Computed values

Within rev-vdW-DF2, WF$_6$ adsorbate on a clean RuO$_2$(110) substrate (not dissociated, surface concentration 0.85E14 cm-2) (remark: partly dissociated, with a bond stretched by over 18%) is found to have a d$_{min}$(W_ads-O_surf) of 1.95 Å.